HSE06 + spin-orbit coupling gives CB electrons in monoclinic Cu2MgSiTe3S (space group Cm) a thermoelectric power (TEP) at 300 K with doping of 1e+18 per cubic centimetre of -402 μV K⁻¹, a thermoelectric power (TEP) at 300 K with doping of 1e+19 per cubic centimetre of -214 μV K⁻¹, a thermoelectric power (TEP) at 300 K with doping of 1e+20 per cubic centimetre of -75 μV K⁻¹ and a thermoelectric power (TEP) at 300 K with doping of 1e+21 per cubic centimetre of -43 μV K⁻¹.